Simulation summary

We ran PBEsol on tetragonal SrLaGaO4 [I4mm] and found that its formation energy is -2.81 eV/atom.

When a Cu atom occupying an Ag lattice site in tetragonal Zr2AgIn [P4/mmm] (substituted fraction x = 1/8) is calculated with PBEsol, the substitution energy is 0.12 eV.

When a neutral Zn self-interstitial in tetragonal Ca2Pt4ZnSn3 [P-4m2] (30-site supercell, all Δμ = 0 relative to the elemental phases) is calculated with PBEsol, the defect formation energy is 1.01 eV.

We ran OFR2 on hexagonal Mg2InN [P63/mmc] and found that its electronic density of states near the Fermi level (within about 0.2 eV) is 0.276 states/eV per atom.

When a neutral interstitial H atom in orthorhombic ScCoSn4 [Fmmm] (24-atom simulation cell) is calculated with r²SCAN, the electronic density of states near the Fermi level (within about 0.4 eV) is 0.462 states/eV per atom.

When a (100) slab of Pd5Ni7 (approximately 12 Å in thickness, {10-12}-oriented in the parent hexagonal frame, platinum in place of the outermost palladium) is calculated with PBEsol, the work function Φ is 5.25 eV.

When Cu substituting for Ru (site 2 of 5) in Ru5Ni3 [P3m1] (5% Cu) is calculated with PBEsol, the a-axis length is 2.643 Å, the unit cell dimension c is 16.35 Å, the ⟨dNN⟩ (dopant site, 12-fold coordination) is 2.599 Å and the relative change in mean atomic volume is -0.440 %.

When Sn substituting for Zn (site 1 of 5) in CuZn15 [P-6m2] (1 in 45) is calculated with PET-OMat-S (machine-learned potential), the substitution energy is 0.92 eV.